Simulation summary

MnCr3Co (I4mm, #107) was studied in DFT-r2SCAN (remark: doubtful), where its mass density equals 6.981 g cm⁻³, its mean nearest-neighbour distance equals 2.543 angstrom, its lattice parameter along the a axis equals 2.957 angstrom, its length of lattice vector c equals 14.69 angstrom and its ⟨d⟩ from the Cr site to its 8 NNs equals 2.551 angstrom.
LaAg2Pb2 (I4/mmm, #139) was studied in LAK, where its mean density of states in a window of roughly ±0.2 eV centred on E_F equals 0.251 states/eV per atom.
Within GLLB-SC, AgCd2GaS4 (Pmn21, #31) (under biaxial strain of -1.5% in the (001) plane) is found to have a CBM effective mass of 0.18 m₀.
Within PBEsol+D3(BJ), Cu2HgSnSe4 (I-4) (remark: without LO-TO splitting) is found to have a highest optical phonon frequency at Γ of 234 cm⁻¹.
La4Pt2Pd2As3P (C2, #5) (under biaxial strain of -1% in the (001) plane) was studied in MACE-MPA-0 (machine-learned potential), where its mean atomic volume equals 22.3 Å³ per atom.
BaPbI (R-3m) was studied in vdW-DF-cx, where its mean atomic volume equals 42.8 Å³ per atom.
Mn2Ga2Si (P-3m1, #164) (under biaxial strain of -3% in the (0001) plane) was studied in DFT-PBEsol, where its E(ε) − E(0) equals 29.06 meV/atom and its average in-plane normal stress (+ tensile, − compressive) equals -11.69 GPa.
Within PET-OMat-S (machine-learned potential), InGa6N4As3 (R3m, #160) is found to have a G_VRH of 41.44 GPa, a modulus of elasticity (Hill average) of 107.4 GPa, a C11 of 137.3 GPa, a C12 of 58.72 GPa, a C13 of 52.42 GPa and a C33 of 195.3 GPa.
Within DFT-r2SCAN, Mg2HfZrCo2Ga2 (P-4m2, #115) (in the unit cell of Mg2HfZrRh2Ga2) is found to have a magnetization M of 0.35 μB per atom.
Within DFT-PBEsol, MgRuCo2C (P4/mmm, #123) is found to have a bulk modulus of 183 GPa.
AuCl3 (P21/c, #14) (under +1.5% shear between [001] and [010]) was studied in OFR2, where its median optical transition energy E_med equals 4.154 eV.
Within DFT-r2SCAN, La4As2SSe2 (C2/m, #12) (+1% strain applied along the [010] axis) is found to have a calculated band gap E_g of 0.00 eV.
SrSnS2 (Pmc21, #26) was studied in AM05, where its energy difference ΔE with respect to the Amm2 phase equals -19.04 meV/atom.
Within DFT-HSE06, Au4Al5 (P-1, #2) is found to have a mean atomic volume of 16.5 Å³ per atom.
ZrSeTe (I212121, #24) was studied in DFT-HSE06, where its lattice parameter along the a axis equals 6.331 angstrom, its cell length b equals 6.471 angstrom, its length of lattice vector c equals 11.36 angstrom, its mass density equals 4.251 g cm⁻³, its mean nearest-neighbour distance equals 2.603 angstrom and its shortest Se–neighbor distance in the first coordination shell equals 2.529 angstrom.
Within DFT-HSE06, Ba4Hf3S10 (I4/mmm, #139) (under +3.6% shear between [100] and [001]) is found to have a calculated min. direct gap of 1.713 eV.
Ga3In4BN8 (P3m1, #156) was studied in PET-OMat-S (machine-learned potential), where its lowest optical phonon frequency at Γ (imaginary shown as negative) equals -256.5 cm⁻¹.
La2In2Ge (Cmcm, #63) was studied in DFT-PBEsol, where its mean density of states in a window of roughly ±0.2 eV centred on E_F equals 0.617 states/eV per atom.
Within DFT-r2SCAN, Ta2Nb4As3Bi3 (Cm, #8) (under biaxial strain of -3% in the (100) plane) is found to have a calculated band gap E_g of 0.00 eV.
RaTiF6 (R-3m, #166) was studied in DFT-r2SCAN, where its mean atomic volume equals 15.1 Å³ per atom.
Within DFT (LDA), InSbTe2 (R3m, #160) is found to have a mean atomic volume of 31.4 Å³ per atom.
Within PET-OMAD-S (machine-learned potential), Sn5SSe3Te (I4mm) (at 1.5 GPa) is found to have a mean atomic volume of 26.1 Å³ per atom.
TeAsI (Pm, #6) (Pm configuration, 67% heteroatomic pairs) was studied in revPBE0, where its calculated band gap E_g equals 1.78 eV.
Within DFT-r2SCAN, orthorhombic BaSi2 (under biaxial strain of +3.6% in the (100) plane) (remark: doubtful) is found to have a CBM effective mass of 0.48 m₀.